Simulation summary

LiAlGe2Si5As2 [P3m1] | r2SCAN meta-GGA | net magnetic moment μ 0.00 μ_B/atom
Pa2NiB10 [Pbam] | r2SCAN meta-GGA | net magnetic moment μ 0.00 μ_B/atom
FeO2 [I41/amd] | r2SCAN meta-GGA | net magnetic moment μ 0.00 μ_B/atom
Mg5Ag2Sb4 [I-42m] | r2SCAN meta-GGA | net magnetic moment μ 0.00 μ_B/atom